Simulation summary

Within r²SCAN, substitutional Li on the Ga site paired with substitutional Sc on the Ga site (Li$_\text{Ga}$–Sc$_\text{Ga}$) in wurtzite gallium(III) nitride in P6$_3$mc (total spin moment of 2 μB in the 0 charge state and 1 μB in the -1 charge state) (remark: the spin is unsure) is found to have a total mass-weighted distortion ΔQ (0/-1) of 1.04 amu^½ Å and a max. atomic displacement, 0/-1 of 0.11 Å. Within HSE, interstitial C near the SiO$_2$ interfaces with the +c and −c polar faces of 4H-SiC (interface model 3) (position 0.6 Å inside a-SiO$_2$ from interface 2, SiO$_2$ on the (000$\bar{1}$) C face of 4H-SiC, charge state +2: 1 C + 1 O, charge state -2: 1 C + 1 H + 1 O + 1 Si) (remark: one site in one model; one charge is only metastable; includes a wider rearrangement of the stack; the defect moves or rebonds away from this site; this method missed its lab check; includes rebonding) is found to have a mass-weighted distortion ΔQ (0/-2) of 17.8 amu^½ Å.